{"compound": "MgReN2", "space_group": "P63/mmc", "method": "DFT-r2SCAN", "crystal density [g/cm³]": 10.18, "E_coh per atom [eV/atom]": 5.14, "D(E_F) [per eV per atom]": 0.66}
{"compound": "Cu4Pd12S7", "space_group": "I-43m", "method": "DFT-r2SCAN", "crystal density [g/cm³]": 8.17, "E_hull (compound itself excluded from the hull) [meV/atom]": 164, "E_coh per atom [eV/atom]": 3.88, "D(E_F) [per eV per atom]": 0.46}
{"compound": "GdZn15GaGe15As24P8", "space_group": "P1", "method": "DFT-r2SCAN", "crystal density [g/cm³]": 5.11, "E_hull (compound itself excluded from the hull) [meV/atom]": 41, "E_coh per atom [eV/atom]": 3.12}
{"compound": "tetragonal Al3Co4Si", "space_group": "#123", "method": "DFT-r2SCAN", "crystal density [g/cm³]": 6.45, "E_hull (compound itself excluded from the hull) [meV/atom]": 13, "E_coh per atom [eV/atom]": 4.81, "D(E_F) [per eV per atom]": 0.29}
{"compound": "tetragonal InS", "space_group": "#139", "method": "DFT-r2SCAN", "crystal density [g/cm³]": 5.46, "E_hull (compound itself excluded from the hull) [meV/atom]": 44, "E_coh per atom [eV/atom]": 3.34, "observed": "InS (Pnnm): density 5.18 g/cm³"}
{"compound": "orthorhombic HfO5Sc2", "space_group": "#63", "method": "DFT-r2SCAN", "crystal density [g/cm³]": 5.40, "E_hull (compound itself excluded from the hull) [meV/atom]": 17, "E_coh per atom [eV/atom]": 7.40}
{"compound": "monoclinic Ag2CdSeSiTe3", "space_group": "#8", "method": "r²SCAN+rVV10", "crystal density [g/cm³]": 5.77, "E_hull (compound itself excluded from the hull) [meV/atom]": 41, "E_coh per atom [eV/atom]": 3.07}
{"compound": "hexagonal GeNi6P2", "space_group": "#190", "method": "DFT-r2SCAN", "crystal density [g/cm³]": 8.03, "E_hull (compound itself excluded from the hull) [meV/atom]": 22, "E_coh per atom [eV/atom]": 4.72, "D(E_F) [per eV per atom]": 0.52}